DFT results

* La2Ir4As3P (P-4m2): r2SCAN (remark: metallic, and in good metals electrons carry most of the heat) Pugh's ratio B/G 2.24, longitudinal sound velocity v_L 4.75 km/s, shear wave velocity 2.51 km/s, mean sound velocity v_m 2.81 km/s, Debye temperature 317 K, minimum phonon thermal conductivity 0.78 W/(m·K)